First-principles data

Compound & Space group & Method & Calculated energy gap [eV] \\
\hline
Lu4Co2Sn5 & C2/m & DFT-HSE06 & 0.00 \\